Compound  Space group  Case  Functional  Remark  ¹¹⁵In isotropic hyperfine constant [MHz]  Anisotropic ¹¹⁵In hyperfine interaction constant b (A∥ = a + 2b) [MHz]
bixbyite In2O3  Ia-3  N on O's site next to Zn on In's site, charge +3, spin 1/2, on the In site with 6 O at a mean 2.19 Å, about C1 symmetry, nucleus: In with 6 O at 2.12 to 2.31 Å, 3.39 Å from the atom with the most spin  HSE06  the isotropic part lacks core polarization  43.0  4.82
indium monophosphide (InP)  -  Mn dopant on an In site, charge -1, spin 5/2, about Td symmetry, nucleus: In with 4 P at 2.55 to 2.56 Å, 7.22 Å from the atom with the most spin, mean of 12 alike  HSE06  the isotropic part lacks core polarization  0.97  0.05